| Crystal | Space group | Theory | Remark | Energy relative to the I-4 ordering [meV/atom] |
|---|---|---|---|---|
| ordered Sn<sub>0.25</sub>Ge<sub>0.5</sub>Si<sub>0.25</sub>C | Aem2 | HSEsol | doubtful: it includes the strain energy of another functional's geometry | 6.041 |
| Cd4SeSPo2 | Ama2 | r²SCAN+D3(BJ)+SOC | doubtful: it includes the strain energy of another functional's geometry | 9.993 |
| InAg<sub>2</sub>SbSe<sub>4</sub> | Aem2 | HSE06 | - | -25.16 |
| ordered ZnSn<sub>0.5</sub>Ge<sub>0.5</sub>As<sub>2</sub> | Aem2 | r2SCAN | - | 27.96 |